First-principles data

formula	theory	remark	result
amorphous Si70B18K12 oxide	r²SCAN with HSE06's shift	a learned potential made the glass	calculated Tauc gap 7.265 eV; index of refraction at 633 nm 1.475
amorphous Al50La50 oxide	r²SCAN with HSE06's shift	a learned potential made the glass	calculated Tauc gap 5.557 eV; index of refraction at 633 nm 1.903
non-crystalline Hf0.59Si0.41O1.15N0.567	r²SCAN with HSE06's shift	a learned potential made the glass	calculated Tauc gap 3.955 eV; index of refraction at 633 nm 2.063
non-crystalline Si0.53Ca0.23B0.16Y0.08O0.842N0.538	r²SCAN with HSE06's shift	a learned potential made the glass	calculated Tauc gap 4.955 eV; index of refraction at 633 nm 1.792
amorphous Ta16Zr15La5Te64 oxide	r²SCAN with HSE06's shift	a learned potential made the glass	calculated Tauc gap 3.690 eV; index of refraction at 633 nm 2.148
non-crystalline Zr0.41Hf0.33La0.26O1.503N0.245	r²SCAN with HSE06's shift	a learned potential made the glass	calculated Tauc gap 3.893 eV; index of refraction at 633 nm 2.233
non-crystalline 94HfO2·6SiO2	r²SCAN with HSE06's shift	a learned potential made the glass	calculated Tauc gap 5.538 eV; index of refraction at 633 nm 2.052
amorphous Si67Al21Ge12 oxide	r²SCAN with HSE06's shift	a learned potential made the glass	calculated Tauc gap 6.186 eV; index of refraction at 633 nm 1.513
non-crystalline Si0.62Ba0.15Al0.14Ca0.09O1.336N0.236	r²SCAN with HSE06's shift	a learned potential made the glass	calculated Tauc gap 5.440 eV; index of refraction at 633 nm 1.659
non-crystalline Ge44Si16Se40	r²SCAN with HSE06's shift	a learned potential made the glass; this method failed a lab check: Tauc gap, between like materials	calculated Tauc gap 0.919 eV
non-crystalline 61.1SiO2·18.8Al2O3·14.6B2O3·5.6P2O5	r²SCAN with HSE06's shift	a learned potential made the glass	calculated Tauc gap 7.298 eV; index of refraction at 633 nm 1.513
non-crystalline 42.9La2O3·49.6TiO2·7.5Al2O3	r²SCAN with HSE06's shift	a learned potential made the glass	calculated Tauc gap 4.734 eV; index of refraction at 633 nm 2.080